Simulation summary

Crystal & Space group & Method & Result \\
\hline
Rh5CuGa4 & P4/mmm & r2SCAN & average Rh Bader charge -0.59 e; average Cu Bader charge 0.20 e; average Ga Bader charge 0.69 e \\
orthorhombic SrI$_2$·H$_2$O & Pnma & r2SCAN & average Sr Bader charge 1.61 e; average O Bader charge -1.28 e; average H Bader charge 0.61 e; average I Bader charge -0.77 e \\